Simulation summary

1. Sc5AlN6 (space group R32): TPSS harmonic mean of the directional hole effective masses 0.383 mₑ
2. HgCdC2O6 (space group R-3), +4.5% biaxial strain in the (0001) plane, other dimensions held: DFT (PBE) harmonic mean of the directional hole effective masses 2.032 mₑ, elastic strain energy 29.85 meV per atom, mean in-plane stress (negative in compression) 7.943 GPa
3. ordered AlTe0.5Se0.5 (space group R3m, #160): r2SCAN+rVV10 harmonic mean of the directional hole effective masses 0.367 mₑ
4. SrTiGeO5 (space group P21/c), -1.2% biaxial strain in the (001) plane: DFT (PBEsol) harmonic mean of the directional hole effective masses 2.587 mₑ, elastic strain energy 2.547 meV per atom, mean in-plane stress (negative in compression) -2.698 GPa
5. Ba2HgZnO4 (space group P2): DFT-LDA harmonic mean of the directional hole effective masses 5.023 mₑ
6. BaCaTi2O6 (space group P4mm): PBEsol+U (remark: doubtful) harmonic mean of the directional hole effective masses 1.528 mₑ
7. Sc2O3 (space group R3m), +1.2% uniaxial strain along [11-20]: r2SCAN meta-GGA harmonic mean of the directional hole effective masses 0.996 mₑ
8. rutile ZnF2 (space group P4_2/mnm, #136), -0.8% uniaxial strain along [100]: DFT (PBEsol) (remark: doubtful) harmonic mean of the directional hole effective masses 3.016 mₑ
9. AuCl, ultrathin sheet: revPBE+D3(BJ) harmonic mean of the directional hole effective masses 0.444 mₑ, in-plane ⟨Y_2D⟩ 5.96 N/m
10. In6Se5S (space group Cm): r2SCAN+D3(BJ) harmonic mean of the directional hole effective masses 0.239 mₑ
11. Mn2SnTiO6 (space group R3): DFT (PBEsol) harmonic mean of the directional hole effective masses 1.420 mₑ, maximum atom-resolved spin moment 4.331 μ_B
12. AlTiNbO6 (space group P42nm): DFT (PBE) harmonic mean of the directional hole effective masses 1.999 mₑ
13. HfSSe, sheet: DFT (PBE) harmonic mean of the directional hole effective masses 0.189 mₑ, in-plane ⟨Y_2D⟩ 72.56 N/m
14. HfZrSn2S8 (space group P3m1): DFT-LDA harmonic mean of the directional hole effective masses 0.754 mₑ
15. ZrWO5 (space group Pm): DFT (PBEsol) harmonic mean of the directional hole effective masses 1.969 mₑ
16. Ca2H3PO6 (space group P-62m), +3.6% uniaxial strain along [0001]: r2SCAN meta-GGA (remark: doubtful) harmonic mean of the directional hole effective masses 4.631 mₑ
17. Ti2SrBaO6 (space group Fm-3m, #225), +2.4% biaxial strain in the (001) plane: DFT (PBEsol) (remark: doubtful) harmonic mean of the directional hole effective masses 1.159 mₑ
18. Li3SbO4 (space group I4/mmm, #139): DFT (PBEsol) harmonic mean of the directional hole effective masses 1.231 mₑ
19. TiSiO4 (space group Ima2, #46), at 3 GPa: r2SCAN meta-GGA (remark: doubtful) harmonic mean of the directional hole effective masses 1.865 mₑ
20. AlB3N4 (space group P-4m2, #115), +3% biaxial strain in the (110) plane: SCAN harmonic mean of the directional hole effective masses 0.711 mₑ, elastic strain energy 24.96 meV per atom, mean in-plane stress (negative in compression) 18.71 GPa
21. ordered Cd0.25Zn0.75S (space group Cm, #8), at 12 GPa: PBE+D3(BJ) harmonic mean of the directional hole effective masses 0.464 mₑ
22. Zn3SeTe2 (space group C222_1, #20): AM05 harmonic mean of the directional hole effective masses 0.204 mₑ
23. ordered Cd0.5Hg0.5I2 (space group P-4m2, #115): PBE+D3(BJ) harmonic mean of the directional hole effective masses 0.547 mₑ, VRH shear modulus G 5.54 GPa, VRH Young's modulus 14.66 GPa, stiffness matrix element C11 30.22 GPa, stiffness matrix element C12 4.61 GPa
24. ordered CdS0.1Se0.9 (space group Cm, #8), +3% shear strain between [010] and [100]: r2SCAN meta-GGA harmonic mean of the directional hole effective masses 0.263 mₑ